Calculated properties

r2SCAN+rVV10 predicts that polar orthorhombic (Pca21) HfO2 with Ti on 6.25% of the cation sites ((111) film, -2% biaxial strain, Hf30Ti2O64 SQS cell, homogeneous polarization switching via Pbcm with O crossing the cation planes) (remark: not checked against measurements) has a switching barrier of 133.4 meV per formula unit, an energy of the reversed state relative to the start, with the dopants left in place of -3.3 meV per formula unit, a spontaneous polarization (half the charge switched along c) of 66.3 μC/cm² and a spontaneous polarization (normal to the film) of 39.6 μC/cm².

harmonic transition-state theory on RPBE//rev-vdW-DF2 predicts that the reaction CO2* → CO* + O* on Ru/Si-terminated CsCl-type RuSi(110) precovered with 6.2 CO per nm² (supercell area of 0.97 nm²) (remark: any barrier to entering the layer is left out) has a log10 of the reaction probability per collision from the gas (300 °C, if the layer doesn't block it) of -12.5.

DFT-HSE06 predicts that a pair made of a Ga dopant on an Al site and the O self-interstitial in sapphire (alumina) (charge +1, spin 1/2, about C1 symmetry, nucleus: O with 1 O at 1.32 Å and 2 Al at 1.88 to 2.03 Å, 1.32 Å from the atom with the most spin) has a net p spin on the atom (in its PAW sphere) of 0.229 electrons.

DFT-HSE06 predicts that a pair made of a La dopant on a Hf site and a Sn dopant on a Hf site in monoclinic hafnium oxide (most stable geometry for each charge state) (remark: the pair may not be bound; not checked against measurements) has a lowest principal value of the elastic dipole (positive if it expands the crystal) (charge -3, Fermi level at the valence band top) of 34.7 eV, a middle principal value of the elastic dipole (positive if it expands the crystal) (charge -3, Fermi level at the valence band top) of 40.0 eV and a highest principal value of the elastic dipole (positive if it expands the crystal) (charge -3, Fermi level at the valence band top) of 48.7 eV.

binary-encounter-Bethe (BEB) theory on G0W0 levels//ωB97X-D3(BJ) gives gaseous AlMe2(NC4H8) (name: dimethyl(pyrrolidino)aluminium) (remark: not checked against measurements) a total electron-impact ionization cross section at 70 eV of 23.4 Å², a total electron-impact ionization cross section at 100 eV of 22.5 Å², a total electron-impact ionization cross section at 200 eV of 17.5 Å², a total electron-impact ionization cross section at 500 eV of 10.1 Å² and a total electron-impact ionization cross section at 1000 eV of 6.08 Å².

DFT-PBEsol predicts that the band of the bend of OH bonded to Hf and Si (one mode per cell) at the reacting site after the step O-Hf(NEtMe)(OH)2* + H2O → O-Hf(OH)3* + HNEtMe (earlier: Hf(NEtMe)4 binds at O-H and loses NEtMe as HNEtMe, then H2O replaces the grafted group's NEtMe with OH, releasing HNEtMe (twice)) on (101)-oriented alpha-cristobalite SiO2 with 4.9 Q3 Si-OH surface sites per nm² (1.6 nm² surface cell) (remark: not checked against measurements; the product may have lower forms) has an infrared intensity (per cell, field normal to the surface) of 25 km/mol.

rev-vdW-DF2 gives AlCl3 adsorbed on the Sc-precovered (10.3 nm⁻²), Al/Sc-terminated (111) surface of Al3Sc (supercell area of 1.16 nm²) (remark: the program warned about an electronic state; an adsorbed state may be short-lived; it may split as it lands) a net Bader charge on the adsorbate of -2.06 e, a work function change on adsorption of 0.59 eV and a highest harmonic wavenumber of the adsorbate of 325 cm-1.

r2SCAN on HSE06 geometries gives an Au dopant on a Si site in 4H-silicon carbide (4H polytype, charge +1, spin 1, on the hexagonal site of Si, about Cs symmetry, nucleus: Si with 4 C at 1.86 to 1.88 Å, 1.86 Å from the atom with the most spin, mean of 2 alike) (remark: the ground state is unsure; the isotropic part lacks core polarization) an isotropic ²⁹Si hyperfine coupling a of 7.57 MHz and an axial ²⁹Si hyperfine coupling b (A∥ = a + 2b) of -0.18 MHz.

DFT-r2SCAN gives the 10 O atoms (those within 4 Å of the defect) at an O vacancy (charge +2; the missing O was bonded to 1 In and 3 Ga; nearest metals In at 2.0 Å, Ga at 2.3 Å, Ga at 2.3 Å, Ga at 2.6 Å and Ga at 3.4 Å) in amorphous 1:2:1 indium-gallium-zinc oxide (remark: not checked against measurements; a learned potential made the glass; includes a lasting rearrangement of the glass; without the cell's charged background, about 0.2 eV higher per unit of positive charge) a mean initial-state O 1s binding-energy shift (relative to the same atoms without the defect) of 0.15 eV.

r2SCAN ΔSCF on r2SCAN+rVV10 geometries predicts that an Al atom (bonded to O and 2 C, and to O of the surface) of intact adsorbed AlMe2(OiPr) on β-Si3N4(0001) surface with 6.0 OH and 6.0 NH groups per nm² (adsorption density 0.67 nm⁻²) (remark: its lab check passed, but had no case like this; the surface is metastable, as it has a lower form; its calibration, in a metal, may not carry over) has a core-level Al 2p3/2 binding energy (from the vacuum level of the adsorbate-free surface, calibrated to one measured line) of 78.58 eV.

ωB97M-V//ωB97X-D3(BJ) predicts that the gas-phase dissociation IrCp(CO)(thf)⁻ (in loosely held pieces) → IrCp(CO)⁻ + THF (thf: tetrahydrofuran) (remark: not checked against measurements) has a dissociation energy at 0 K of 0.41 eV.

DFT-PBEsol gives ruthenium (space group Fm-3m, No. 225) (stretched equally in all directions within (110), thickness unconstrained) (remark: past the first instability in r2SCAN) a mean in-plane true stress (at 4% biaxial strain) of 24.2 GPa, a mean in-plane true stress (at 6% biaxial strain) of 32.7 GPa, a mean in-plane true stress (at 8% biaxial strain) of 39.1 GPa, a mean in-plane true stress (at 10% biaxial strain) of 43.5 GPa, a mean in-plane true stress (at 12% biaxial strain) of 46.2 GPa and a mean in-plane true stress (at 14% biaxial strain) of 47.5 GPa.

transition-state theory on HSE06-D3(BJ)//r2SCAN+rVV10 predicts that the reaction AsH3(g) → AsH2* + H* (dissociative adsorption; AsH2 goes to the In atom and H to the As atom) at two bonded surface atoms (bare In and bare As) on clean InAs (110) facet (1.57 nm² supercell) (remark: r2SCAN+rVV10 missed its lab check on barriers) has a log10 of the rate of crossing the barrier in s⁻¹ (from the gas at 1 Torr, per free site, 400 °C) of -1.1, a log10 of the rate of crossing the barrier in s⁻¹ (from the gas at 1 Torr, per free site, 550 °C) of -0.4, a log10 of the rate of crossing the barrier in s⁻¹ (from the gas at 1 Torr, per free site, 700 °C) of 0.2, a log10 of the rate constant of crossing the barrier in s⁻¹ (from the adsorbed state, 400 °C) of 3.5, a log10 of the rate constant of crossing the barrier in s⁻¹ (from the adsorbed state, 550 °C) of 5.1 and a log10 of the rate constant of crossing the barrier in s⁻¹ (from the adsorbed state, 700 °C) of 6.3.

HSE06 on r2SCAN geometries predicts that a Zn atom (bonded to 4 O at 1.95 to 2.11 Å) in amorphous Ga-Zn oxide (Ga:Zn = 1:2) (defect-free, quenched sample 5) (remark: such values missed their lab check; a learned potential made the glass) has a quadrupole coupling C_Q of ⁶⁷Zn of 19.8 MHz.

TASK gives an O vacancy complexed with NH near the a-Al2O3/β-Ga2O3(-201) heterointerface (in the amorphous Al2O3, 1.1 Å away from interface 1) (remark: one site in one model; one charge is only metastable; the glass itself may hold the carrier; the passivant doesn't stay bonded at the defect; includes a wider rearrangement of the stack; the same calculation in HSE06 missed its lab check) a transition level above valence band of β-Ga2O3 (+6/+3) of -0.24 eV and a transition level above valence band of β-Ga2O3 (+3/0) of 0.45 eV.

ωB97M-V/SMD//B3LYP-D4 gives the first activated complex formed as HF breaks the Si–N bond of Si(NH2)2(OH)–NHSiH3 (a cluster mimicking silicon nitride) in aqueous medium (2 further explicit waters, etchant at 1 mol/L, associative path; at this point: Si-O forms) a Si-N Wiberg bond order (bond to the leaving group) of 0.75, an intrinsic atomic orbital charge on the central Si of 1.78 e, an intrinsic atomic orbital charge on the leaving N of -1.21 e and a Si-O Wiberg bond order (forming bond) of 0.22.

rev-vdW-DF2//r2SCAN+rVV10 predicts that the etch step *GeBr2 + HBr(g) → *GeBr2-Br + H (on 1 O) (HBr splitting its H-Br bond; once the site has reacted with 2 HBr) on clean rutile GeO2(110) surface (cell area 1.07 nm²) (remark: not checked against measurements; other bonds change too; sensitive to the slab's thickness; the product isn't quite the equation's) has a reaction energy (from the separated reactants to the product) of 0.19 eV.

B2GP-PLYP-D3(BJ)//ωB97X-D3(BJ) gives the gas-phase dissociative electron attachment e⁻ + LaCp2Br → LaCp2⁻ + Br (remark: not checked against measurements; a ground state's spin is unsure) a thermochemical threshold energy at 0 K of 4.42 eV.

TASK on r2SCAN geometries predicts that MgZnO2 in space group Pmc2₁ doped to 2.6×10²¹ cm⁻³ with W on the Mg sublattice (12.5% of sites) (ordered-alloy model without spin-orbit coupling, periodic arrangement of neutral dopant atoms, undoped bulk r2SCAN cell dimensions) (remark: not checked against measurements; the host is distorted throughout the cell; one dopant per cell can't show mixed charge states) has a number of free carriers per dopant in the host's bands of 0.00.

RPBE on r2SCAN geometries gives vacancy-mediated migration of Ir in tungsten (space group Im-3m, No. 229) (substitutional on the W site, paired with V_W) (remark: the same calculation in r2SCAN missed its lab check on differences between solutes) an activation energy of diffusion with equilibrium vacancies of 4.15 eV and an activation energy of diffusion at a fixed vacancy concentration of 0.91 eV.

r2SCAN+rVV10 predicts that Cd-doped wurtzite ZnS with Cd on 50% of cation sites (unstressed single-domain crystal, disorder represented by a single Zn24Cd24S48 quasirandom cell) (remark: not checked against measurements; uncertain, as one strain is very soft) has a piezoelectric constant d33 of 5.9 pm/V, a piezoelectric constant d31 of -3.2 pm/V and a piezoelectric constant d15 of -9.4 pm/V.

harmonic transition-state theory on optB88-vdW//rev-vdW-DF2 predicts that the conversion of adsorbed Hf(NH2)F3 and adsorbed hydrogen into adsorbed Hf(NH2)F2 and adsorbed HF on Hf/N-terminated HfN(100) (remark: the same calculation in rev-vdW-DF2 missed its lab check on barriers; a lower path, on which other bonds change too, may exist; freeing the products takes more than this barrier; a much lower path may exist; the saddle is mainly another motion than the bond's breaking; a reactant or product has no intact minimum) has a log10 of the forward rate constant in s⁻¹ (200 °C, per site at unit coverages) of -21.1, a log10 of the forward rate constant in s⁻¹ (300 °C, per site at unit coverages) of -15.0 and a log10 of the forward rate constant in s⁻¹ (400 °C, per site at unit coverages) of -10.6.

PBE0-D3(BJ) on r2SCAN+rVV10 geometries predicts that one NH3 molecule in amorphous GeSe2 (remark: not checked against measurements; a learned potential made the glass; in some cells a lower path may be missing, or counted from a lower form of the glass, or the top is approximate, as no saddle converged, or one of the path's saddles is unconfirmed, so the barrier may be too low) has a barrier to diffusion (highest point of the easiest path through the glass, relative to the lowest site, median over 5 cells) of 0.91 eV.

r2SCAN on HSE06 geometries predicts that an Ag dopant on a Ga site in monoclinic gallium oxide (charge -1, spin 1/2, on the Ga site with 6 O at a mean 2.00 Å, about C1 symmetry, nucleus: Ga with 6 O at 1.95 to 2.10 Å, 3.14 Å from the atom with the most spin) has a quadrupole coupling eQVzz/h of ⁶⁹Ga of 13.9 MHz and a net spin on the atom (in its Voronoi cell) of -0.002 electrons.